Within r2SCAN with half a core hole, a hydroxyl's O at interstitial H (charge +1) in In-Ga-Zn oxide (amorphous, 3:1:1 metal atomic ratio) (remark: such values missed their lab check; a learned potential made the glass; some sites include a lasting rearrangement of the glass) is found to have an O K-edge onset (σ = 0.25 Mb, 1 eV broadening, calibrated to expt. ZnO peak, avg. of 16 sites) of 533.28 eV, a lower end of the range of oxygen K-edge onsets across 16 sites (defined at 0.25 Mb, 1 eV spectral broadening, energy axis calibrated with the measured ZnO peak) of 532.70 eV, a max E_onset of the O K edge (16 sites, σ_abs = 0.25 Mb, broadening 1 eV, aligned to exp. ZnO peak) of 534.10 eV, a 1σ dispersion in the onset position of the oxygen K absorption edge over 16 sites of 0.42 eV, a spectral center of mass of the oxygen K-edge XAS within 528–548 eV, after 1 eV broadening and alignment to the measured ZnO peak, mean over 16 sites of 539.85 eV and an O K-edge absorption centroid (528–548 eV, 1 eV broadening, calibrated to the measured ZnO peak, minimum over 16 sites) of 539.45 eV. Within r2SCAN with a full core hole, an O atom (neighbours In at 2.09 Å (which has 6 O), In at 2.15 Å (5 O), In at 2.17 Å (5 O), In at 2.22 Å (6 O)) in In2O3 in the amorphous phase (defect-free, quenched sample 4, 1 eV broadening, energy scale calibrated to ZnO's measured peak) (remark: such values missed their lab check; a learned potential made the glass) is found to have an onset energy of the oxygen K-edge NEXAFS spectrum at the 0.25 Mb level of 531.60 eV, an O K-edge XAS centroid (528–548 eV) of 538.48 eV, a location of the 1st of 3 maxima in the O K-edge absorption cross-section of 533.1 eV, an O K-edge absorption peak energy (2nd of 3 peaks) of 535.4 eV and an O K-edge absorption peak energy (3rd of 3 peaks) of 538.0 eV. An O atom (neighbours Ga at 1.93 Å (which has 4 O), Zn at 1.96 Å (3 O), Zn at 1.97 Å (4 O), In at 2.25 Å (6 O); 2.26 Å from the defect) at an O vacancy (charge 0; the missing O was bonded to 2 In, 1 Ga and 1 Zn; nearest metals Zn at 1.8 Å, In at 1.8 Å, Ga at 2.3 Å, In at 2.6 Å and Zn at 3.3 Å) in In-Ga-Zn oxide (amorphous, 1:3:6 metal atomic ratio) (1 eV broadening, energy scale calibrated to ZnO's measured peak) was studied in r2SCAN with a full core hole (remark: such values missed their lab check; a learned potential made the glass; it may ionize in a larger cell), where its onset energy of the oxygen K-edge NEXAFS spectrum at the 0.25 Mb level equals 532.14 eV, its O K-edge XAS centroid (528–548 eV) equals 538.72 eV, its location of the 1st of 4 maxima in the O K-edge absorption cross-section equals 534.8 eV, its O K-edge absorption peak energy (2nd of 4 peaks) equals 538.2 eV, its O K-edge absorption peak energy (3rd of 4 peaks) equals 541.8 eV and its 4th peak energy in O K-XANES (of 4 peaks) equals 546.1 eV. Within LAK with a full core hole on r2SCAN geometries, an O atom (neighbours Zn at 1.98 Å (which has 4 O), Zn at 2.03 Å (4 O), In at 2.18 Å (6 O), In at 2.23 Å (6 O)) in amorphous In-Ga-Zn oxide (In:Ga:Zn = 2:1:2) (defect-free, quenched sample 2, 1 eV broadening, energy scale calibrated to ZnO's measured peak) (remark: such values missed their lab check; a learned potential made the glass) is found to have an onset energy of the oxygen K-edge NEXAFS spectrum at the 0.25 Mb level of 531.78 eV, an O K-edge XAS centroid (528–548 eV) of 538.34 eV, a location of the 1st of 2 maxima in the O K-edge absorption cross-section of 533.9 eV and an O K-edge absorption peak energy (2nd of 2 peaks) of 537.1 eV.